Simulation summary

[ωB97M-V/SMD//B3LYP-D4 with no outer waters and a literature proton hydration energy] reaction [Ir(OH)2(H2O)4]²⁺ ⇌ [Ir(OH)3(H2O)3]⁺ + H⁺ in aqueous solution (remark: this method missed its lab check; the method's mean absolute error on like measurements is 4.1 log units): −log Ka at 25 °C = -3.9, standard molar Gibbs energy of reaction at 25 °C = -22.4 kJ mol⁻¹
[LC-ωPBE-D3(BJ)/SMD//B3LYP-D4 with no outer waters and a literature proton hydration energy] loss of H⁺ from [MoO2F3(H2O)]⁻ to give [MoO2F3(OH)]²⁻ in aqueous solution (remark: the same calculation in ωB97M-V/SMD missed its lab check; the method's mean absolute error on like measurements is 4.1 log units): −log Ka at 25 °C = 12.0
[r2SCAN-D4/SMD//B3LYP-D4 with 12 explicit outer waters] aqueous protolysis reaction [Ga(C2H8N2)(H2O)4]³⁺ ⇄ [Ga(C2H8N2)(OH)(H2O)3]²⁺ + H⁺, ligand, in any protonation state: ethylenediamine (remark: the same calculation in ωB97M-V/SMD missed its lab check; the method's mean absolute error on like measurements is 2.6 log units): −log Ka at 25 °C = 2.8
[ωB97M-V/SMD//B3LYP-D4 with 12 explicit outer waters plus a DLPNO-CCSD(T) correction found without them] [Pd(OH)(H2O)3]⁺(aq) = [Pd(OH)2(H2O)2](aq) + H⁺(aq) (remark: the same calculation in ωB97M-V/SMD missed its lab check; the method's mean absolute error on like measurements is 1.9 log units): −log Ka at 25 °C = 4.9